N on Si's site near the interface of nitrided SiO2 on Si(001) (2.6 Å into the Si from interface 1) was studied in hybrid DFT (HSE06) (remark: one site in one model; one charge is only metastable; includes a wider rearrangement of the stack; this method missed its lab check), where its Fermi energy relative to the Si VBM at which charge states -1 and -2 are equally stable equals 1.23 eV.
a near-interfacial V_Si center in a Si2N2O-on-Si(001) stack (9.0 Å into the Si from interface 2, at a site bonded to 4 Si) was studied in hybrid DFT (HSE06) (remark: one site in one model; the defect moves or rebonds away from this site; this method missed its lab check), where its Fermi energy relative to the Si VBM at which charge states -1 and -2 are equally stable equals 0.93 eV, its EC − Et (-1/-2, Si) equals 0.19 eV, its (-1/-2) charge transition level above the a-Si2N2O VBM equals 2.74 eV and its Ec − E(-1/-2), amorphous Si2N2O equals 2.27 eV.
an O vacancy near the interfaces of Hf0.5Zr0.5O2 over SiO2 on Si(001) (1.0 Å into the amorphous SiO2 from interface 4, the lower (001) face of Si against SiO2, at a site bonded to 2 Si) was studied in hybrid DFT (HSE06) (remark: one site in one model; one charge is only metastable; this method missed its lab check), where its Fermi energy relative to the Si VBM at which charge states +1 and 0 are equally stable equals -1.01 eV, its EC − Et (+1/0, Si) equals 2.14 eV, its (+1/0) charge transition level above the a-Hf0.5Zr0.5O2 VBM equals 2.28 eV, its Ec − E(+1/0), amorphous Hf0.5Zr0.5O2 equals 3.03 eV, its (+1/0) charge transition level above the a-SiO2 VBM equals 2.78 eV and its Ec − E(+1/0), amorphous SiO2 equals 4.69 eV.
the fluorine–oxygen-vacancy complex in the vicinity of the Si(001)–Si4O5N2 interface (1.5 Å into the amorphous Si4O5N2 from interface 1) was studied in TASK (remark: one site in one model; one charge is only metastable; the passivant doesn't stay bonded at the defect; its rebonding leaves an atom further out short of a bond; the same calculation in HSE06 missed its lab check), where its Fermi energy relative to the Si VBM at which charge states +1 and 0 are equally stable equals 1.18 eV.
an O vacancy near the interface of ZrO2/SiO2 on Si(001) (0.1 Å into the amorphous ZrO2 from interface 3, the second interface of SiO2 with ZrO2, at a site bonded to 1 Si + 2 Zr) was studied in hybrid DFT (HSE06) (remark: one site in one model; one charge is only metastable; this method missed its lab check), where its Fermi energy relative to the Si VBM at which charge states +1 and 0 are equally stable equals -0.73 eV, its EC − Et (+1/0, Si) equals 1.85 eV, its (+1/0) charge transition level above the a-ZrO2 VBM equals 2.57 eV, its Ec − E(+1/0), amorphous ZrO2 equals 2.49 eV, its (+1/0) charge transition level above the a-SiO2 VBM equals 3.12 eV and its Ec − E(+1/0), amorphous SiO2 equals 4.35 eV.
Within TASK, the N_Si point defect near the Si3N4/Si(001) interface (4.3 Å into the Si from interface 1) (remark: one site in one model; the same calculation in HSE06 missed its lab check) is found to have a Fermi energy relative to the Si VBM at which charge states +1 and -1 are equally stable of 0.73 eV.
Within hybrid DFT (HSE06), O_i in the interfacial region of Al2O3 on Si(001) (1.9 Å into the Si from interface 2, the lower (001) face of Si against Al2O3, bonded to 2 Si at charge 0, bonded to 2 Si at charge -2) (remark: one site in one model; one charge is only metastable; its rebonding leaves an atom further out short of a bond; its depth differs with its charge; this method missed its lab check) is found to have a Fermi energy relative to the Si VBM at which charge states 0 and -1 are equally stable of 1.22 eV, an EC − Et (0/-1, Si) of -0.10 eV, a (0/-1) charge transition level above the a-Al2O3 VBM of 4.64 eV and an Ec − E(0/-1), amorphous Al2O3 of 0.79 eV.
H_i in the interfacial region of HfO2 on Si(001) (0.7 Å into the amorphous HfO2 from interface 1, the upper (001) face of Si against HfO2, bonded to 1 O at charge +1, bonded to 1 Hf + 1 Si at charge -1) was studied in TASK (remark: one site in one model; one charge is only metastable; its depth differs with its charge; the same calculation in HSE06 missed its lab check), where its Fermi energy relative to the Si VBM at which charge states +1 and -1 are equally stable equals 1.10 eV.
an O vacancy near the interfaces of HfO2 over SiO2 on Si(001) (4.6 Å into the amorphous HfO2 from interface 3, the second interface of SiO2 with HfO2, at a site bonded to 3 Hf) was studied in DFT (r2SCAN) (remark: one site in one model; one charge is only metastable; includes a wider rearrangement of the stack; not converged with the cell's size; a lower structure may be missing; the same calculation in HSE06 missed its lab check), where its Fermi energy relative to the Si VBM at which charge states +2 and +1 are equally stable equals 0.90 eV.